Calculated properties

Na2NiCl4 (sodium nickel chloride) in Pbam, orthorhombic | WC+U | max. atomic spin moment ms: 1.732 μB
calcite-type cadmium carbonate, B replacing C (BC), 25% B doping | mBJ | max. atomic spin moment ms: 0.327 μB